Simulation summary

Formula & Case & Method & Remark & Initial-state O 1s binding-energy shift (relative to its element's mean in the defect-free film) [eV] & Initial-state O 1s binding-energy shift (relative to the same atom without the defect) [eV] \\
\hline
non-crystalline In-Ga oxide of metal composition In:Ga = 1:5 & O atom (bonded to 2 Ga; 3.16 Å from the defect) at interstitial H (charge +1; as a hydroxyl; nearest metals Ga at 2.4 Å, Ga at 2.5 Å, Ga at 2.6 Å, Ga at 2.8 Å and Ga at 3.1 Å) & r²SCAN & not checked against measurements; a learned potential made the glass; includes a lasting rearrangement of the glass; without the cell's charged background, about 0.2 eV higher per unit of positive charge; with the core hole its sign may differ & -0.99 & 0.06 \\
non-crystalline In-Zn oxide of metal composition In:Zn = 5:1 & O atom (neighbours In at 2.06 Å (which has 5 O), In at 2.09 Å (4 O), In at 2.10 Å (5 O); 2.63 Å from the defect) at interstitial H (charge -1; as H on metal; nearest metals Zn at 1.8 Å, In at 2.0 Å, In at 3.3 Å, In at 3.3 Å and In at 3.4 Å) & r²SCAN & not checked against measurements; a learned potential made the glass; usually not the lowest form at this charge; without the cell's charged background, about 0.2 eV higher per unit of positive charge; with the core hole its sign may differ & -0.06 & -0.49 \\